First-principles data

Calculations on WNbCN in Pm, #6 ((001) biaxial strain, ε = -1.5%) with LAK yield a density of electronic states g(E) within roughly 0.2 eV on either side of the Fermi level of 0.275 states/eV per atom.